Computed values

- Al_In-F complex near the a-HfO2/a-In2O3 interface, at a depth of 3.0 Å in amorphous In2O3 from interface 1: HISS (remark: one site in one model; shallow levels aren't counted; includes a wider rearrangement of the stack) thermodynamically stable charge state with E_F at the valence band maximum of amorphous In2O3 1 e, stable charge state with the Fermi level at the conduction band minimum of a-In2O3 -1 e